First-principles data

Compound	Case	Theory	Remark	Minimum log10 ratio of the uptake rate on Mo(110) to that on Si₃N₄ at 550 °C	log10(uptake rate on Mo(110) / uptake rate on Si₃N₄) at 550 °C, upper limit
clean Mo(110) vs. a-Si₃N₄ bearing 4.3 NH₂/nm² and 4.3 NH/nm²	initial uptake of MoO2Cl2 after the inhibitor 1,2,4-triazole (100 Pa; a full layer wherever it stays), precursor supplied at 10 Pa	transition-state theory on rev-vdW-DF2//r²SCAN+rVV10 (no better than guessing on published processes)	this method missed its lab check on sticking probabilities; first steps on ideal surfaces, not a film's selectivity; one patch of a glass that a learned potential made; the limits are for a further step that takes 1 s or no time; the slab has a lower form; this approach missed its lab check on selectivity; uptake on Mo(110) may be too high	5.6	8.2